Computed values

1. Al2 Cs2 O9 P2 [P-1], V_P^0 center, supercell size: 45 atoms: MS2 net spin moment of the cell 1 μB, largest spin moment on one atom 0.577 μB
2. Co2TiO4 [Imma], Zr substituting for Ti, 1 in 4: r2SCAN+rVV10 (remark: not the ground state) net spin moment of the cell 24 μB, largest spin moment on one atom 2.627 μB